First-principles data

Within DFT-PBE, Na2NbO6Ta (Fm-3m, no. 225) (remark: doubtful) is found to have an electron effective mass of 0.41 mₑ. Within DFT-PBE, a sheet of HfSSe (P3m1) (2 layers) is found to have an electron effective mass of 0.39 mₑ.